Simulation summary

## CHOH adsorbed on Mo(110) precovered with 3.6 PF3 per nm², 1.12 nm² cell
r2SCAN+rVV10//rev-vdW-DF2 results
remark: the same calculation in rev-vdW-DF2 missed its lab check on clean surfaces
formation energy (against CH4(g), H2O(g) and H2(g)): 0.91 eV

## atomic Ir on Si-terminated IrSi(011) (b < a < c setting) with 10.2 P per nm² preadsorbed, 1.57 nm² surface supercell
r2SCAN+rVV10//rev-vdW-DF2 results
remark: the same calculation in rev-vdW-DF2 missed its lab check on clean surfaces; the surface itself rearranges; the layer rearranges into a higher form than its reference, and a lower one may exist; an adsorbed state may be short-lived
formation energy (against Ir(s)): 0.44 eV
change in adsorption energy from the clean surface (positive if weaker): -0.89 eV

## an O vacancy in amorphous In-Sn oxide (In:Sn = 9:1), mean over sites, Fermi level at the conduction band minimum, against ½O2
r2SCAN meta-GGA results
remark: a learned potential made the glass; not checked against measurements; some of its traps are shallow in r2SCAN, and may ionise in a larger cell; at some sites another trap is over 1 eV lower
formation energy (charge 0): 3.82 eV

## SiH3SiH2 adsorbed on Si-terminated tetragonal MoSi2(112) precovered with 2.4 (CH3)3CN per nm², 1.65 nm² cell
RPBE//rev-vdW-DF2 results
remark: the same calculation in rev-vdW-DF2 missed its lab check on clean surfaces
formation energy (against SiH4(g) and H2(g)): 0.63 eV

## interstitial Cl in amorphous In-Ga-Zn oxide (In:Ga:Zn = 1:2:1), at a site where it rests at charge -1 as a chloride ion, with Cl bonded to Zn at 2.27 Å, Zn at 2.57 Å, Fermi level at the conduction band minimum, against ½Cl2
HISS results
remark: a learned potential made the glass; not checked against measurements; one site in one model
formation energy (charge -1): -1.18 eV

## oxygen interstitial (O_i) in amorphous Ga2O3, at a site where it rests at charge 0 as a peroxide ion, with O bonded to Ga at 1.93 Å, Ga at 1.95 Å, and O bonded to Ga at 1.93 Å, Fermi level at the conduction band minimum, against ½O2
HISS results
remark: a learned potential made the glass; not checked against measurements, and a related check on crystals missed; a single hole may be bound too weakly; one site in one model; includes a lasting rearrangement of the glass
formation energy (charge -1): -0.71 eV

## nitrogen on the oxygen site near the interface of SiO2 on polar-face GaN, 1.2 Å into the amorphous SiO2 from interface 2, the N face, (000-1), of GaN against SiO2, at a site bonded to 2 Si, Fermi level at the VBM of GaN, against N2 molecules and O2 molecules
HISS results
remark: one site in one model; includes a wider rearrangement of the stack; not converged with the cell's size; not checked against measurements
formation energy (charge +3): 1.11 eV
formation energy (charge +2): 0.56 eV
formation energy (charge +1): 1.29 eV

## O vacancy near the interface between amorphous HfO2 and monolayer MoS2, HfO2 on top, a-HfO2, distance to interface 2: 1.6 Å, site coordination: 3 Hf, EF = E_VBM(ML MoS2), reference: O2 molecule
HSE06+D3(BJ) results
remark: one site in one model; the defect moves or rebonds away from this site; not converged with the cell's size; a lower structure may be missing; not checked against measurements
formation energy (charge +2): -1.31 eV